With r2SCAN, we obtain for the (201) surface of Li2Mn2GaTe5 (space group C2) a surface energy of 0.35 J/m2.
With r2SCAN, we obtain for the (11-22) face of AlMn₃Ti₂ (space group P6₃/mmc) a surface energy of 2.02 J/m2.
With r2SCAN, we obtain for the (100) surface of La2Mo2O9 (space group P1) a surface energy of 0.60 J/m2.
With r2SCAN, we obtain for the (010) face of Al₂SiO₅ (space group Pbam) a surface energy of 1.62 J/m2.
With r2SCAN, we obtain for the (001) face of BeFe₅B₂ (space group I4/mcm) a surface energy of 2.75 J/m2.
Calculations on the (0001) face of AlFe₃Ti₂ (space group P6₃/mmc) with r2SCAN yield a surface energy of 2.42 J/m2.
Calculations on the (100) face of Pt₈ReO₃₂PS₆ (space group P-4) with r2SCAN (remark: may be polar) yield a surface energy of 0.62 J/m2.
With r2SCAN, we obtain for the (112) surface of SrPb(SeO4)2 (space group I-4) a surface energy of 0.50 J/m2.
Calculations on the (0001) surface of Cr3Al2Ge (space group P-3m1) with r2SCAN yield a surface energy of 1.22 J/m2.
With r²SCAN+rVV10, we obtain for the (311) face of Fe₄NbZr (space group F-43m) a surface energy of 2.82 J/m2.
With r2SCAN, we obtain for the (111) face of TiInPbS₄ (space group Pnma) a surface energy of 0.41 J/m2.
Calculations on the (100) face of MoAg₂K₈S₈ (space group P2/c) with r2SCAN yield a surface energy of 0.14 J/m2.
Calculations on the (011) face of LiK₂RbGe₃Si (space group P2₁2₁2₁) with r2SCAN (remark: perhaps lowered by a distortion) yield a surface energy of 0.35 J/m2.
Calculations on the (010) face of AlPON₂ (space group C2/c) with r2SCAN yield a surface energy of 1.37 J/m2.
Calculations on the (01-12) face of TlRb₂CsAt₄ (space group R-3m) with r²SCAN+rVV10 yield a surface energy of 0.22 J/m2.
Calculations on the (0001) face of MgSr₃As₆O₁₈I₂ (space group P3) with r²SCAN+rVV10 yield a surface energy of 0.08 J/m2.
Calculations on the (010) face of Fe₂MnB (space group Pnma) with PBEsol yield a surface energy of 3.30 J/m2.
With r²SCAN+rVV10, we obtain for the (010) face of VCd₂Cs₃S₆ (space group C2/c) a surface energy of 0.18 J/m2.
Calculations on the (010) face of Hg₂AuIrRh₂Y₂ (space group Pmmm) with r²SCAN+rVV10 yield a surface energy of 1.71 J/m2.
Calculations on the (10-14) face of Tl₂Pm₃Ca₃ON (space group R3m) with r²SCAN+rVV10 yield a surface energy of 1.31 J/m2.
Calculations on the (110) face of Al₃Pt₂Si (space group Pn-3m) with r2SCAN yield a surface energy of 1.54 J/m2.
With r2SCAN, we obtain for the (023) surface of Cd3NiCr8S16 (space group Cc) (remark: may be polar) a surface energy of 0.84 J/m2.
With r2SCAN, we obtain for the (110) face of ReHfPb₂O₆ (space group C2/m) a surface energy of 1.09 J/m2.
With PBEsol, we obtain for the (105) face of Pd₂V₂Mg (space group I4/mmm) a surface energy of 1.77 J/m2.
With r2SCAN, we obtain for the (112) face of NiHfSi (space group Pnma) (without spin polarization) a surface energy of 2.31 J/m2.
With r2SCAN, we obtain for the (10-11) surface of TiMnH (space group R3) a surface energy of 1.50 J/m2.
With r2SCAN, we obtain for the (311) face of InAgS₂ (space group Fd-3m) (remark: perhaps lowered by a distortion) a surface energy of 0.43 J/m2.
With r2SCAN, we obtain for the (010) face of orthorhombic MoCaO₃ a surface energy of 1.33 J/m2.
With r2SCAN, we obtain for the (011) face of RbAgNO₃F (space group Pnn2) a surface energy of 0.26 J/m2.
Calculations on the (010) face of Ru₂FeMnSc₂ (space group Ama2) with r2SCAN yield a surface energy of 2.00 J/m2.
Calculations on the (0001) face of Sn₂Al₃Nb₁₅ (space group R32) with r2SCAN yield a surface energy of 1.95 J/m2.
Calculations on the (11-2) surface of MoCo (space group P21/m) with r2SCAN yield a surface energy of 2.58 J/m2.